| formula | space group | case | method | remark | result |
|---|---|---|---|---|---|
| SnTaTi2 | P42/mmc, no. 131 | neutral Ti on the Ta site, 32-atom host supercell | hybrid DFT (HSE06) | - | density of states within about 0.4 eV of the Fermi level 1.111 states/eV per atom |
| AgP2S6V | P2/c, no. 13 | - | rVV10 | not the ground state | density of states within about 0.4 eV of the Fermi level 0.273 states/eV per atom; spin polarisation near the Fermi level 58.98 %; largest spin moment on one atom 1.715 μB |